We ran MACE-MPA-0 (machine-learned potential) on BaCdS2O8 [#148] and found that its G_VRH is 22.75 GPa, its Hill Young's modulus EH is 58.35 GPa, its elastic stiffness c11 is 85.90 GPa, its elastic stiffness c12 is 33.08 GPa, its elastic stiffness c13 is 33.91 GPa and its elastic stiffness c33 is 47.15 GPa.
We ran MACE-MPA-0 (machine-learned potential) on K2ZrTaN6 [#225] and found that its vL (polycrystal) is 5.620 km s⁻¹, its transverse wave speed cT in a polycrystalline solid is 2.828 km s⁻¹ and its θD from elastic constants is 375.1 K.
When CaCuFeGe2 [#119] is calculated with vdW-DF-cx (remark: not the ground state; doubtful: it includes the strain energy of another functional's geometry), the heat of formation is -0.36 eV/atom.
When La4WAs2Te [#10] is calculated with r²SCAN+SOC, the average volume per atom is 30.6 Å^3/atom.
When YScAlIn3Te6 [#1] is calculated with DFT-PBEsol, the theoretical bandgap is 0.20 eV.
We ran GFN1-xTB (tight binding) on Ge2Si2C [#44] and found that its electronic DOS in a window of about ±0.2 eV centered on the Fermi energy is 0.105 states/eV per atom.
We ran WC on CrPt6Au [#123] (no spin) and found that its electronic DOS in a window of about ±0.4 eV centered on the Fermi energy is 1.258 states/eV per atom.
When BaSrGe2Se4 [P2/m] is calculated with DFT-PBEsol, the heat of formation is -1.05 eV/atom.